First-principles data

Q: What does r2SCAN give for Y3Pd3Zn [Cmcm]?
A: The states at the Fermi level per eV per atom of its element (Y 4d) is 0.90, the states at the Fermi level per eV per atom of its element (Pd 4d) is 0.16 and the states at the Fermi level per eV per atom of its element (Zn 3d) is 0.007.

Task: estimate the r2SCAN+rVV10 result for RaAcAgS3 [C2/m].
Answer: energy of formation -1.85 eV per atom

Task: estimate the r2SCAN+rVV10 result for (O2)Zn2F6 [P2/c].
Answer: nearest neighbours (O–O) 1.15 Å and nearest neighbours (Zn–F) 1.86 Å

Q: What does r2SCAN give for Ba5Mg4Zn [P4/mmm]?
A: The interband ε2 (0.5 eV) is 42, the interband ε2 (0.75 eV) is 35, the interband ε2 (1 eV) is 20, the interband ε2 (1.25 eV) is 10, the interband ε2 (1.5 eV) is 9.2 and the interband ε2 (2 eV) is 13.

Q: What does r2SCAN give for LaNiAu2 [Cmcm]?
A: The plasma frequency is 3.83 eV, the rms Fermi velocity is 4.69 ×10⁵ m/s, the resistivity times mean free path is 16.5 ×10⁻¹⁶ Ω m², the lowest plasma frequency is 2.74 eV, the highest plasma frequency is 4.29 eV and the resistivity times mean free path along best axis is 13.5 ×10⁻¹⁶ Ω m².

Task: estimate the r2SCAN+rVV10 shifted to the HSE06 gap result for Tl3LaEr2Te6 [C2/m].
Answer: refractive index at long wavelengths 2.97, electronic permittivity 8.82, refractive index at 589 nm 3.44, birefringence at long wavelengths 0.056, birefringence at 589 nm 0.054 and onset of direct absorption at 1 per μm 2.35 eV

Q: What does r2SCAN give for Pt12In3Bi [P4/mmm]?
A: The colour CIELAB (L*) is 83, the colour CIELAB (a*) is 2, the colour CIELAB (b*) is 1 and the colour CIELAB (C*) is 2.

Q: What does r2SCAN give for Fe2NiAu [P4/mmm]?
A: The resistivity times mean free path along worst axis is 10.1 ×10⁻¹⁶ Ω m² and the spin polarisation of current is 55 %.

Task: estimate the r2SCAN+rVV10 result for Tl2ThTe3 [C2/m].
Answer: energy of formation -0.93 eV per atom

Q: What does r2SCAN+rVV10 give for Ag5GaBr8 [I-4m2]?
A: The band centre from the valence band top (filled shells, Br 4p) is -2.84 eV.

Task: estimate the r2SCAN result for AgAuIn4 [P4/mmm].
Answer: interband ε2 (3 eV) 5.5 and interband ε2 (5 eV) 2.6

Q: What does r2SCAN give for MgZr4Zn [P4/mmm]?
A: The interband ε2 (0.5 eV) is 54, the interband ε2 (0.75 eV) is 39, the interband ε2 (1 eV) is 35, the interband ε2 (1.25 eV) is 36, the interband ε2 (1.5 eV) is 30 and the interband ε2 (2 eV) is 23.

Task: estimate the r2SCAN result for Ca2ErRuO6 [P21/c].
Answer: mean Bader basin volume (Ca) 11.8 Å³, mean Bader basin volume (Er) 12.2 Å³, mean Bader basin volume (Ru) 9.7 Å³ and mean Bader basin volume (O) 13.4 Å³

Q: What does r2SCAN give for LaIrGe [Pnma]?
A: The interband ε2 (3 eV) is 11 and the interband ε2 (5 eV) is 12.

Task: estimate the r2SCAN + SOC result for K3H5P4O14 [C2/c].
Answer: r2SCAN gap with the coupling 6.21 eV

Task: estimate the r2SCAN result for Dy4Rh7Ge6 [Im-3m].
Answer: energy of formation -1.02 eV per atom